aluminium nitride, nitrogen–aluminum divacancy (VN–VAl), charge +1, spin 1/2, about C1 symmetry, nucleus: N with 3 Al at 1.79 to 1.82 Å, 3.4 Å from the atom with the most spin by HSE => isotropic part of the nitrogen-14 hyperfine tensor 4.35 MHz, nitrogen-14 anisotropic hyperfine parameter (A∥ − a)/2 2.56 MHz, N↑ − N↓ in the atom's Voronoi cell 0.048 electrons, s-orbital spin population in the atom's PAW sphere 0.002 electrons, site-projected net spin of p character (PAW sphere) 0.034 electrons
the gas-phase dissociative electron attachment e⁻ + SnMe2(OH) → SnMe2⁻ + OH by CCSD(T)//ωB97X-D3(BJ) (remark: not checked against measurements) => 0 K thermochemical limit for the reaction 2.07 eV
monoclinic (P21/c) HfO2 with Er on 6.25% of the cation sites and compensating vacancies on 1.56% of the O sites, clamped to the polar phase's (001) plane at +2% biaxial strain, in its own lowest orientation, one quasi-random Hf30Er2O63 cell by r²SCAN (remark: not checked against measurements) => direction-averaged clamped-strain static permittivity 17.4, static permittivity normal to the film at fixed strain, with its long axis in the film's plane and its twofold axis in the film's plane 19.5, average ion-clamped dielectric constant ε_∞ 4.47, smallest principal static relative permittivity, strain-clamped 15.0, intermediate principal static dielectric constant at constant strain 17.6, ε_max^S (static, largest principal value) 19.5
isolated Be⁰–Sc⁰ atom pair, lowest electronic state found, relative to the separated-atom limit by scalar-relativistic Hartree-Fock (remark: not checked against measurements) => E_int at R = 0.7 Å 99.31 eV, E_int at R = 0.8 Å 63.18 eV, E_int at R = 0.9 Å 40.22 eV, E_int at R = 1 Å 26.18 eV, E_int at R = 1.1 Å 17.76 eV, E_int at R = 1.2 Å 12.67 eV
Ir₂Y₅ in C2/c, r2SCAN-relaxed structure, b < c < a by PBEsol + Boltzmann transport with a constant mean free path (remark: not checked against measurements) => orbital magnetoresistance with the field perpendicular to the current (three-axis average, field × mean free path = 100 T nm) 5.7 %, orbital magnetoresistance with the field perpendicular to the current (three-axis average, field × mean free path = 1000 T nm) 110 %, longitudinal orbital magnetoresistance Δρ/ρ at Bℓ = 100 T nm, averaged over three axes 3.0 %, longitudinal orbital magnetoresistance Δρ/ρ at Bℓ = 1000 T nm, averaged over three axes 43 %
rupture of the Zr–N bond of Zr(OH)₃-NH₂ (a molecular model of the oxidised surface of zirconium nitride) by the HF₂⁻ anion in water, 3 additional explicit waters, etchant concentration 1 mol/L, via initial coordination of the entering group to the metal by r2SCAN-D4/SMD//B3LYP-D4 (remark: this method missed its lab check; includes the metal's uptake of water; the metal may hold too few waters) => ΔG of the product complex vs. separated reactants (25 °C) -146.1 kJ/mol
B20 PtAl in P213 by r²SCAN (remark: not checked against measurements) => ρλ at constant λ 37.3 ×10⁻¹⁶ Ω m²
CH₃NH on δ-Ni₂Si(100), Ni-terminated, in the b < a < c axis setting by RPBE//rev-vdW-DF2 (remark: the same calculation in rev-vdW-DF2 missed its lab check) => energy of formation from CH₄(g), NH₃(g) and H₂(g) 0.85 eV
Ag in Fm-3m, adsorbed atomic S on the (111) surface, unreconstructed, with the B step (close-packed, with a triangular microfacet), on the vicinal (332) surface with terraces 13.2 Å wide, one S per 8.6 Å of step, with S at the step, bonded to 1 Ag of the step's foot, 2 Ag of the step's edge and 2 Ag of the terrace by GGA-PBEsol (remark: converged only to about 0.04 eV) => work function change relative to the clean surface 0.16 eV
aqueous oxidation of the Si-Si bond of SiH2-SiH2 in the ring SiH2(SiH2)3 (a cluster model of amorphous silicon) by peracetic acid, explicit solvation by 3 extra waters, 1 molar etchant, oxidation in more than one elementary step by B3LYP-D4/C-PCM (remark: this method missed its lab check) => Gibbs free energy increase at 25 °C between the two points that define the ωB97M-V barrier 89.3 kJ/mol
polar orthorhombic (Pca21) HfO2 with Mg on 3.12% of the cation sites and compensating vacancies on 1.56% of the O sites, (111) film at -2% biaxial strain, one quasi-random Hf31MgO63 cell, lowest unconstrained path found for polarization reversal in 32 formula units by r²SCAN (remark: not checked against measurements) => polarization reversal barrier 29.3 meV per formula unit
α-cristobalite SiO2(101) with 2.4 OSiMe3 and 2.4 OH per nm², C atom (in C2H6N; bonded to 3 H and N; C-N 1.47 Å; one of 2 alike) of reacted Sn(NMe2)4 (split into C4H12N2Sn (with no bond to the surface), C2H6N (on Si) and C3H9N (with CH3 from the slab, with no bond to the surface)), coverage 0.61 per nm² by PBEsol ΔSCF on r2SCAN+rVV10 geometries (remark: its lab check passed, but had no case like this; one of several forms of this termination; other products may be lower) => C 1s XPS peak position on a binding-energy scale zeroed at the adsorbate-free surface's vacuum level and calibrated with one measured line 289.57 eV
hydroxylated hexagonal La2O3(0001), with 10.0 OH per nm², reaction O-H* + HfCl4 → O-HfCl3* + HCl, 1.20 nm² cell, gas at 10 Pa by transition-state theory on r2SCAN+rVV10 (remark: this method missed its lab check on sticking probabilities; a higher saddle may lie on the way; includes a rearrangement of the surface; other bonds change too; the saddle may be that of another motion; the slab has a lower form; the surface has many forms, and lower ones may exist; with estimated vibrations) => log10(net TOF / s⁻¹) at 150 °C, without competing reactions -3.5, log10(net TOF / s⁻¹) at 250 °C, without competing reactions -0.4, log10(net TOF / s⁻¹) at 350 °C, without competing reactions 1.7, log10(net TOF / s⁻¹) at 450 °C, without competing reactions 3.2
clean TiN (100) facet, full inhibitor layer of 1-octanethiol (bound by OctSH → C8H17S* + ½ H2), 1.78 nm² supercell, coverage of 5.6 molecules/nm² by optB88-vdW//r2SCAN+rVV10 (remark: r2SCAN+rVV10 missed its lab check on layers' densities and losses; the layer may not be full) => mean per-molecule reaction energy (ΔE) -1.99 eV, re-adsorption reaction energy of the least strongly bound molecule -2.05 eV
amorphous Al₂O₃ surface with an OH density of 7.2 nm⁻², MoCl5 adsorbed on a full inhibitor layer of methanethiol (bound by MeSH + OH* → CH3S* + H2O; 4.5 per nm²), less one molecule per cell,, 1.11 nm² periodic slab, gas held at 10 Pa by transition-state theory on optB88-vdW//r2SCAN+rVV10 (remark: not checked against measurements; one patch of a glass that a learned potential made; the slab has a lower form; with estimated vibrations) => log10 of the equilibrium fractional coverage by the intact molecule at 400 °C, ignoring reactions -2.9
gaseous IrI(CO)2, name: dicarbonyliodoiridium by binary-encounter-Bethe (BEB) theory on Hartree-Fock orbitals with an ωB97M-V threshold (remark: not checked against measurements; Hartree-Fock's electronic state may differ from DFT's) => total electron ionization cross section at 70 eV 14.8 Å², total electron ionization cross section at 100 eV 14.5 Å², total electron ionization cross section at 200 eV 11.7 Å², total electron ionization cross section at 500 eV 7.00 Å², total electron ionization cross section at 1000 eV 4.29 Å²